Computed values

We ran r²SCAN on NbBe₄C₃ (space group R-3m) (remark: metallic, and in good metals electrons carry most of the heat) and found that its Debye average elastic wave velocity (vm) is 7.98 km s⁻¹, its maximum sound velocity over all directions is 11.36 km s⁻¹, its lowest elastic wave velocity along any direction is 6.91 km s⁻¹, its longitudinal acoustic impedance of the polycrystalline aggregate is 48.4 MRayl and its Cahill–Watson–Pohl κL,min at T = 300 K is 1.88 W/mK.
We ran r²SCAN on BaBiCuS₃ (space group P4/nmm) and found that its Debye average elastic wave velocity (vm) is 2.10 km s⁻¹, its maximum sound velocity over all directions is 4.38 km s⁻¹, its lowest elastic wave velocity along any direction is 1.35 km s⁻¹, its longitudinal acoustic impedance of the polycrystalline aggregate is 22.0 MRayl and its Cahill–Watson–Pohl κL,min at T = 300 K is 0.49 W/mK.
When TlSe-type TlInS2 (space group I4/mcm) is calculated with r²SCAN, the Debye average elastic wave velocity (vm) is 1.57 km s⁻¹, the maximum sound velocity over all directions is 4.05 km s⁻¹, the lowest elastic wave velocity along any direction is 1.18 km s⁻¹, the longitudinal acoustic impedance of the polycrystalline aggregate is 16.6 MRayl and the Cahill–Watson–Pohl κL,min at T = 300 K is 0.35 W/mK.
We ran r2SCAN+rVV10 on Rb2TiI6 (space group Fm-3m) and found that its Debye average elastic wave velocity (vm) is 1.38 km s⁻¹, its maximum sound velocity over all directions is 2.54 km s⁻¹, its lowest elastic wave velocity along any direction is 0.94 km s⁻¹, its longitudinal acoustic impedance of the polycrystalline aggregate is 10.6 MRayl and its Cahill–Watson–Pohl κL,min at T = 300 K is 0.23 W/mK.
We ran r²SCAN on YCuTe₂ (space group P3m1) and found that its Debye average elastic wave velocity (vm) is 2.32 km s⁻¹, its maximum sound velocity over all directions is 4.13 km s⁻¹, its lowest elastic wave velocity along any direction is 1.73 km s⁻¹, its longitudinal acoustic impedance of the polycrystalline aggregate is 23.2 MRayl and its Cahill–Watson–Pohl κL,min at T = 300 K is 0.46 W/mK.
When Sr₂ZnTeO₆ (space group P2₁/c) is calculated with r²SCAN, the Debye average elastic wave velocity (vm) is 3.28 km s⁻¹, the maximum sound velocity over all directions is 6.48 km s⁻¹, the lowest elastic wave velocity along any direction is 2.11 km s⁻¹, the longitudinal acoustic impedance of the polycrystalline aggregate is 35.9 MRayl and the Cahill–Watson–Pohl κL,min at T = 300 K is 1.04 W/mK.
When LiBeN (space group P213) is calculated with r²SCAN, the Debye average elastic wave velocity (vm) is 7.18 km s⁻¹, the maximum sound velocity over all directions is 10.92 km s⁻¹, the lowest elastic wave velocity along any direction is 5.99 km s⁻¹, the longitudinal acoustic impedance of the polycrystalline aggregate is 22.9 MRayl and the Cahill–Watson–Pohl κL,min at T = 300 K is 1.88 W/mK.
We ran r²SCAN on SbAs₂ (space group P-3m1) (remark: metallic, and in good metals electrons carry most of the heat) and found that its Debye average elastic wave velocity (vm) is 1.86 km s⁻¹, its maximum sound velocity over all directions is 4.58 km s⁻¹, its lowest elastic wave velocity along any direction is 1.12 km s⁻¹, its longitudinal acoustic impedance of the polycrystalline aggregate is 18.7 MRayl and its Cahill–Watson–Pohl κL,min at T = 300 K is 0.43 W/mK.